crystal	system	method	remark	C_Q(¹⁷O) [MHz]	electric-field-gradient (EFG) asymmetry η
amorphous InGaZnO4 (cooled at 3 K/ps)	O atom (bonded to 1 Ga and 3 Zn; 3.46 Å from the defect) at an O vacancy holding two H (charge +2; as one H on metal and a hydroxyl; the missing O was bonded to 2 In and 1 Zn; nearest metals In at 2.1 Å, Zn at 2.1 Å, In at 2.2 Å, Ga at 2.9 Å and Zn at 3.4 Å)	r²SCAN	such values missed their lab check; a learned potential made the glass; the sign means little, as η is near 1	3.71	0.99